Computed values

HSE06 run on Zn2C2P3N (space group Cc) finished: mean shortest distance from N to any other atom = 1.204 Å, mean shortest distance from P to any other atom = 1.637 Å